Simulation summary

With r²SCAN+rVV10, we obtain for monoclinic RbLiBaCl<sub>4</sub> (P2<sub>1</sub>/m) a calculated direct gap E<sub>g</sub>^dir of 5.65 eV.
Calculations on orthorhombic CdNiSnO<sub>4</sub> (Imma) with HSE06 yield a calculated direct gap E<sub>g</sub>^dir of 2.08 eV and a calculated band gap in the presence of spin-orbit coupling of 2.08 eV.